Within PBEsol on r2SCAN geometries, K on Ir's site in Ir (space group Fm-3m) (remark: not checked against measurements) is found to have a solution energy (against bulk K) of 5.17 eV.